Computed values

[RPBE//r²SCAN+rVV10] unpassivated, adsorbate-free Si(001) surface, 2×1, reaction PH3(g) → PH2* + H* (dissociative adsorption) at neighbouring atoms of two dimers in one row (bare Si and bare Si), surface supercell of 2.36 nm² (remark: not checked against measurements): adsorption energy prior to reaction, negative for binding = -0.71 eV
[HSE06-D3(BJ)//r²SCAN+rVV10] hydroxylated (101) face of α-cristobalite (SiO2) bearing 4.9 Q³ silanols per nm², etch step (*O)3Si(CH3) + H(g) → (*O)3Si(CH2•) + H2(g) (H• taking H), in-plane cell area of 1.63 nm² (remark: not checked against measurements): pre-reaction adsorption energy (negative = favorable) = -0.04 eV, overall reaction energy (isolated reactants to isolated products) = 0.09 eV, ΔE_rxn from isolated reactants to adsorbed products (before desorption) = 0.01 eV, E_des of the gaseous product = 0.08 eV